Simulation summary

When NF3 on O-precovered W(110) (half monolayer, threefold hollows, 2×1 periodicity) (molecular adsorption, coverage 0.88 nm⁻²) is calculated with r2SCAN+rVV10 (remark: at best metastable, as a reacted form is lower in r2SCAN+rVV10), the closest bonding distance of adsorbate N to surface W is 2.83 angstrom and the maximum adsorption-induced F–N bond length change is -0.010 angstrom.